compound  case  functional  remark  forward intrinsic coercive field (maximum-slope estimate from the switching path) [MV/cm]  backward-switching intrinsic Ec, from the steepest gradient of the energy–polarization path [MV/cm]
polar Pca2₁ phase of HfO2 with 6.25 cat.% Si  uniform switching with polar-spacer interchange, (001) film, ε_biax = -2%, one quasirandom Hf30Si2O64 cell  PBEsol  the same calculation in r2SCAN+rVV10 missed its lab check; real films switch at far lower fields  11.8  12.1
Pca2₁ Hf0.5Zr0.5O2 with 6.25% La on cation sites, compensated by vacancies on 1.56% of O sites  (001) layer under equibiaxial strain of 0%, one Hf15Zr15La2O63 special quasi-random cell, domain-wall-free polarization reversal through the tetragonal phase  r2SCAN+rVV10  this method missed its lab check; the tetragonal structure is distorted; real films switch at far lower fields  10.5  6.4
polar Pca2₁ phase of Hf0.5Zr0.5O2 with 12.5 cat.% Sn  unstressed, one Hf14Zr14Sn4O64 SQS, uniform polarization inversion, polar → tetragonal → reversed polar  PBEsol  the same calculation in r2SCAN+rVV10 missed its lab check; the tetragonal structure is no minimum here, so the path may pass by others; real films switch at far lower fields  12.5  11.9
polar orthorhombic (Pca21) HfO2 with uncompensated vacancies on 6.25% of the O sites  stress-free, Hf32O60 cell, uniform polarization reversal through the tetragonal structure  r²SCAN  the same calculation in r2SCAN+rVV10 missed its lab check; real films switch at far lower fields  17.9  17.9
wurtzite AlN with 33.3% In on the cation sublattice  zero stress, single Al32In16N48 SQS, homogeneous polarization switching via the nonpolar h-BN-like phase  r²SCAN  the same calculation in r2SCAN+rVV10 missed its lab check; real films switch at far lower fields  37.4  37.8
Pca2₁ ZrO2 with 3.12% Mg on cation sites, compensated by vacancies on 1.56% of O sites  (111) thin film, in-plane biaxial strain -1%, one Zr31MgO63 quasirandom supercell, homogeneous ferroelectric switching along the Pbcm path in which O²⁻ penetrates the cation planes  r2SCAN+rVV10  this method missed its lab check; real films switch at far lower fields  13.4  13.5
Pca2₁ HfO2 with 3.12% Mg on cation sites, compensated by vacancies on 1.56% of O sites  uniform switching with polar-spacer interchange, (111) film, ε_biax = +3%, one quasirandom Hf31MgO63 cell  r2SCAN+rVV10  this method missed its lab check; another path to the same state is lower; real films switch at far lower fields  11.1  9.6
wurtzite ZnO with Mg on 16.7% of the cation sites  (0001) film at +1% biaxial strain, one quasi-random Zn40Mg8O48 cell, uniform polarization reversal through the layered hexagonal structure  LDA  the same calculation in r2SCAN+rVV10 missed its lab check; real films switch at far lower fields  22.3  22.3
Pca2_1 ZrO2 with 12.5 cat.% Y filling consecutive cation layers one by one along the a axis and compensating V_O on 3.12% of O sites  polar–spacer layer exchange pathway, uniform ferroelectric switching in a Zr28Y4O62 supercell at zero stress  r²SCAN  the same calculation in r2SCAN+rVV10 missed its lab check; the polar phase is strongly distorted; real films switch at far lower fields  6.8  5.6
Pca2₁ Hf0.5Zr0.5O2 with 3.12% Mg on cation sites, compensated by vacancies on 1.56% of O sites  (111) thin film, in-plane biaxial strain +1%, one Zr16Hf15MgO63 quasirandom supercell, homogeneous ferroelectric switching along the Pbcm path in which O²⁻ penetrates the cation planes  r2SCAN+rVV10  this method missed its lab check; real films switch at far lower fields  16.5  15.8
polar orthorhombic (Pca21) Hf0.5Zr0.5O2 with Y on 6.25% of the cation sites and compensating vacancies on 1.56% of the O sites  (001) film at -2% biaxial strain, one quasi-random Hf15Zr15Y2O63 cell, uniform polarization reversal with oxygen crossing the cation planes, through Pbcm  r2SCAN+rVV10  this method missed its lab check; real films switch at far lower fields  17.3  15.8
Pca2₁ ZrO2 with 3.12% Ca on cation sites, compensated by vacancies on 1.56% of O sites  (001) layer under equibiaxial strain of -3%, one Zr31CaO63 special quasi-random cell, domain-wall-free polarization reversal through the tetragonal phase  LDA  the same calculation in r2SCAN+rVV10 missed its lab check; real films switch at far lower fields  11.3  10.9
Pca2₁ Hf0.5Zr0.5O2 with 6.25% Al on cation sites, compensated by vacancies on 1.56% of O sites  unstressed, one Hf15Zr15Al2O63 SQS, uniform polarization inversion, polar → tetragonal → reversed polar  PBEsol  the same calculation in r2SCAN+rVV10 missed its lab check; the tetragonal structure is distorted; real films switch at far lower fields  9.5  5.8
Pca2₁ HfO2 with 3.12% Ca on cation sites, compensated by vacancies on 1.56% of O sites  (111) thin film, in-plane biaxial strain +2%, one Hf31CaO63 quasirandom supercell, homogeneous ferroelectric switching along the Pbcm path in which O²⁻ penetrates the cation planes  r²SCAN  the same calculation in r2SCAN+rVV10 missed its lab check; real films switch at far lower fields  19.8  18.8
polar o-phase (Pca21) Hf0.5Zr0.5O2 containing uncompensated O vacancies at a site concentration of 3.12%  unstressed, one Hf16Zr16O62 SQS, uniform polarization inversion, polar → tetragonal → reversed polar  LDA  the same calculation in r2SCAN+rVV10 missed its lab check; real films switch at far lower fields  15.2  15.2
Pca2_1 Hf0.5Zr0.5O2:(Gd,Sc) with 6.25% Gd and 6.25% Sc on the cation sublattice and 3.12% charge-compensating V_O on the O sublattice  no applied stress, Hf14Zr14Gd2Sc2O62 quasirandom supercell (one configuration), homogeneous reversal via polar-spacer layer interchange  r2SCAN+rVV10  this method missed its lab check; the polar phase is strongly distorted; real films switch at far lower fields  6.0  1.4
wurtzite Ga0.75Sc0.25N with 12.5% Lu on the cation sublattice  zero stress, single Ga30Sc12Lu6N48 SQS, homogeneous polarization switching via the nonpolar h-BN-like phase  PBEsol  the same calculation in r2SCAN+rVV10 missed its lab check; real films switch at far lower fields  15.5  15.4
oxygen-deficient, aluminum-doped HfO2 in the polar Pca21 structure (compensating vacancies on 1.56% of O sites, dopants on 6.25% of cation sites and filling adjacent cation layers one by one along the c axis)  no applied stress, Hf30Al2O63 supercell, polarization reversed uniformly by way of the tetragonal phase  r²SCAN  the same calculation in r2SCAN+rVV10 missed its lab check; the tetragonal structure is distorted; real films switch at far lower fields  15.1  8.3
polar orthorhombic (Pca21) HfO2 with Sn on 18.8% of the cation sites  stress-free, one quasi-random Hf26Sn6O64 cell, uniform polarization reversal through the tetragonal structure  LDA  the same calculation in r2SCAN+rVV10 missed its lab check; the tetragonal structure is distorted; real films switch at far lower fields  18.1  16.6
polar orthorhombic (Pca21) HfO2  (101) orientation, +1% biaxial strain, uniform P reversal, polar ↔ spacer layer exchange  r²SCAN  the same calculation in r2SCAN+rVV10 missed its lab check; real films switch at far lower fields  14.3  14.1
wurtzite GaN with substitutional Zn on 18.8% of cations, charge-compensated by N vacancies on 6.25% of the N sublattice  zero stress, single Ga39Zn9N45 SQS, homogeneous polarization switching via the nonpolar h-BN-like phase  r²SCAN  the same calculation in r2SCAN+rVV10 missed its lab check; real films switch at far lower fields  40.8  39.6
polar Pca2₁ phase of Hf0.5Zr0.5O2 with 6.25 cat.% Ce  uniform switching with polar-spacer interchange, (001) film, ε_biax = -2%, one quasirandom Hf15Zr15Ce2O64 cell  LDA  the same calculation in r2SCAN+rVV10 missed its lab check; real films switch at far lower fields  11.4  11.3
orthorhombic Pca2₁ HfO2 with Zr on 50% of cation sites, the dopants ordered in consecutive neighbouring cation planes perpendicular to the polar phase's a axis  stress-free Hf16Zr16O64 supercell, uniform polarization switching through the Pbcm phase, oxygen passing through the cation planes  LDA  the same calculation in r2SCAN+rVV10 missed its lab check; real films switch at far lower fields  16.2  16.2
polar orthorhombic (Pca21) HfO2 with Sc on 3.12% of the cation sites and Nb on 3.12% of the cation sites  stress-free, one quasi-random Hf30ScNbO64 cell, uniform polarization reversal with the polar and spacer layers swapping roles  PBEsol  the same calculation in r2SCAN+rVV10 missed its lab check; another path to the same state is lower; real films switch at far lower fields  15.4  15.6
wurtzite AlN with 16.7% Sc on the cation sublattice  (0001) thin film, in-plane biaxial strain +1%, one Al40Sc8N48 quasirandom supercell, homogeneous ferroelectric switching along the path through the planar h-BN-like configuration  r2SCAN+rVV10  this method missed its lab check; real films switch at far lower fields  26.2  26.4
Pca2₁ Hf0.5Zr0.5O2 with 3.12% Ca on cation sites, compensated by vacancies on 1.56% of O sites  uniform switching with polar-spacer interchange, (111) film, ε_biax = -2%, one quasirandom Zr16Hf15CaO63 cell  PBEsol  the same calculation in r2SCAN+rVV10 missed its lab check; real films switch at far lower fields  8.1  5.6
polar orthorhombic (Pca21) Hf0.5Zr0.5O2  (111) layer under equibiaxial strain of +2%, one Hf16Zr16O64 special quasi-random cell, domain-wall-free polarization reversal through the tetragonal phase  PBEsol  the same calculation in r2SCAN+rVV10 missed its lab check; real films switch at far lower fields  11.0  10.6
wurtzite Al0.75Sc0.25N with 8.33% Ga on the cation sublattice  (0001) thin film, in-plane biaxial strain +2%, one Al32Sc12Ga4N48 quasirandom supercell, homogeneous ferroelectric switching along the path through the planar h-BN-like configuration  LDA  the same calculation in r2SCAN+rVV10 missed its lab check; real films switch at far lower fields  16.4  15.8
Pca21-phase ZrO2 with yttrium on 6.25% of its cation sites, 1.56% of its O sites vacant to compensate and a further 1.56% vacant without compensation  no applied stress, Zr30Y2O62 quasirandom supercell (one configuration), homogeneous reversal via polar-spacer layer interchange  r2SCAN+rVV10  this method missed its lab check; real films switch at far lower fields  7.1  6.8
Pca2₁ Hf0.5Zr0.5O2 with 6.25% Ga on cation sites, compensated by vacancies on 1.56% of O sites  (001) thin film, in-plane biaxial strain -1%, one Hf15Zr15Ga2O63 quasirandom supercell, homogeneous ferroelectric switching along the Pbcm path in which O²⁻ penetrates the cation planes  LDA  the same calculation in r2SCAN+rVV10 missed its lab check; real films switch at far lower fields  16.7  15.1
wurtzite AlN doped with 25% Sc on the cation sites, with the dopants aligned in continuous columns along the c axis  σ = 0, Al36Sc12N48 cell, uniform +P → layered hexagonal → −P switching  PBEsol  the same calculation in r2SCAN+rVV10 missed its lab check; real films switch at far lower fields  15.8  15.8
polar Pca2₁ phase of HfO2 with 9.38 cat.% Ce  no applied stress, Hf29Ce3O64 quasirandom supercell (one configuration), homogeneous reversal via polar-spacer layer interchange  LDA  the same calculation in r2SCAN+rVV10 missed its lab check; another path to the same state is lower; real films switch at far lower fields  19.2  19.3